{"formula": "CdGeO3", "sg": "R-3c", "case": "+2% biaxial strain in the (0001) plane, other dimensions held", "xc": "WC", "harmonic average of the effective mass of holes over crystal directions [m0]": 2.043}
{"formula": "MgCdZn3O5", "sg": "No. 160", "xc": "DFT-PBE", "harmonic average of the effective mass of holes over crystal directions [m0]": 0.607}